Q: What does PET-MAD-S 1.6 (machine-learned potential) give for Hg3Cd3SeTe5 (space group P3m1, no. 156)?
A: The min. optical phonon freq. at Γ (imag. as negative) is 13.66 cm^-1, the orientation-averaged phonon thermal conductivity at 300 K is 1.155 W/mK, the κL (⊥ c, 300 K) is 1.157 W/mK, the lattice contribution to the c-axis thermal conductivity at 300 K is 1.152 W/mK and the κl,avg (300 K, no isotope scattering) is 1.160 W/mK.

Task: estimate the DFT-r2SCAN result for Ag2CdSiSeTe3 (space group Cm, no. 8).
Answer: min. optical phonon freq. at Γ (imag. as negative) 27.73 cm^-1

Task: estimate the DFT-PBEsol result for VSiGe (space group P3_212, no. 153).
Answer: min. optical phonon freq. at Γ (imag. as negative) 129.1 cm^-1

Task: estimate the vdW-DF3-opt2 result for calcium thioaluminate (space group R-3m, no. 166).
Answer: min. optical phonon freq. at Γ (imag. as negative) 56.48 cm^-1

Task: estimate the DFT-PBEsol result for beryllium monoxide (space group P4_2/mnm, no. 136) (at 5 GPa).
Answer: min. optical phonon freq. at Γ (imag. as negative) 173.4 cm^-1, orientation-averaged phonon thermal conductivity at 300 K 249.2 W/mK, κL (⊥ c, 300 K) 200.6 W/mK, lattice contribution to the c-axis thermal conductivity at 300 K 346.4 W/mK and κl,avg (300 K, no isotope scattering) 251.8 W/mK
Measurements on BeO (P63mc) at ambient pressure find a thermal conductivity of 2.1 W/(cm K) (density 2.8 g/cm3) and a thermal conductivity of 210 W/(m K) (300 K). Measurements on BeO (bromellite, P63mc) at ambient pressure find a thermal conductivity of 370 W/(m K) (in the basal plane).

Task: estimate the vdW-DF2 result for Sb3S2 (space group I4/mmm, no. 139).
Answer: min. optical phonon freq. at Γ (imag. as negative) -118.3 cm^-1

Task: estimate the DFT-r2SCAN result for In2BP3 (space group I-4m2, no. 119) (+1.5% uniaxial strain along [001]).
Answer: min. optical phonon freq. at Γ (imag. as negative) 58.08 cm^-1, orientation-averaged phonon thermal conductivity at 300 K 13.83 W/mK, κL (⊥ c, 300 K) 14.64 W/mK and κl,avg (300 K, no isotope scattering) 13.89 W/mK

Task: estimate the DFT-PBEsol result for BaMgO2 (space group P4/nmm, no. 129) (at 12 GPa).
Answer: min. optical phonon freq. at Γ (imag. as negative) 92.76 cm^-1

Task: estimate the DFT-PBEsol result for In3Al2Sb2As3 (space group R3m, no. 160) (+2% uniaxial strain along [1-100], other dimensions held).
Answer: min. optical phonon freq. at Γ (imag. as negative) 28.68 cm^-1

Q: What does PET-OMat-S (machine-learned potential) give for PtCoO2 delafossite (+1.5% biaxial strain in the (10-10) plane)?
A: The min. optical phonon freq. at Γ (imag. as negative) is 154.2 cm^-1.

Task: estimate the DFT-r2SCAN result for In4GeBi2S (space group I-42m, no. 121) (on the lattice of In4GeSb2S).
Answer: min. optical phonon freq. at Γ (imag. as negative) 26.04 cm^-1

Q: What does PET-MAD-S 1.6 (machine-learned potential) give for CdZnGa4O8 (space group R3m)?
A: The min. optical phonon freq. at Γ (imag. as negative) is 96.82 cm^-1, the orientation-averaged phonon thermal conductivity at 300 K is 4.621 W/mK, the κL (⊥ c, 300 K) is 4.215 W/mK, the lattice contribution to the c-axis thermal conductivity at 300 K is 5.431 W/mK and the κl,avg (300 K, no isotope scattering) is 4.657 W/mK.

Task: estimate the SOGGA result for CaCuSi2 (space group P6_3/mmc, no. 194).
Answer: min. optical phonon freq. at Γ (imag. as negative) 73.63 cm^-1

Q: What does DFT-r2SCAN give for In2TeS (space group R3m, no. 160)?
A: The min. optical phonon freq. at Γ (imag. as negative) is 58.88 cm^-1.

Q: What does DFT-HSE06 give for La2Co2GeSi (space group P4mm, no. 99) (remark: doubtful: it relaxed to a cell whose proportions differ from the given one's by over 8%)?
A: The min. optical phonon freq. at Γ (imag. as negative) is 104.2 cm^-1.

Task: estimate the DFT-r2SCAN result for ScRh2NiB (space group P4/mmm, no. 123) (-1.5% biaxial strain in the (110) plane).
Answer: min. optical phonon freq. at Γ (imag. as negative) 78.73 cm^-1

Task: estimate the AM05 result for MgMoN2 (space group P6_3/mmc, no. 194).
Answer: min. optical phonon freq. at Γ (imag. as negative) 122.7 cm^-1, average high-frequency dielectric constant 11.36 and isotropically averaged refractive index n(λ → ∞) 3.371

Task: estimate the SevenNet-0 (machine-learned potential) result for SrCa2O3 (space group Immm, no. 71).
Answer: min. optical phonon freq. at Γ (imag. as negative) -167.2 cm^-1

Q: What does DFT-r2SCAN give for Ag2CdVTe4 (space group I-42m, no. 121) (-1.5% uniaxial strain along [001])?
A: The min. optical phonon freq. at Γ (imag. as negative) is 32.11 cm^-1.

Task: estimate the DFT-HSE06 result for AgSn2 (space group Fm-3m) (on the lattice of CuSn2).
Answer: min. optical phonon freq. at Γ (imag. as negative) 125.3 cm^-1

Q: What does SevenNet-l3i5 (machine-learned potential) give for Sr3Fe2O5 (space group Immm, no. 71) (at 6 GPa)?
A: The min. optical phonon freq. at Γ (imag. as negative) is 67.85 cm^-1.

Task: estimate the DFT-PBEsol result for In4NAs3 (space group Pmm2) (on the lattice of In4NP3).
Answer: min. optical phonon freq. at Γ (imag. as negative) 28.92 cm^-1

Q: What does r²SCAN+D3(BJ) give for Pt2Se3Te (space group P3m1) (at 0.5 GPa)?
A: The min. optical phonon freq. at Γ (imag. as negative) is 36.83 cm^-1.

Q: What does HSE06+D3(BJ) give for BiTeI (space group C2/m)?
A: The min. optical phonon freq. at Γ (imag. as negative) is 38.10 cm^-1.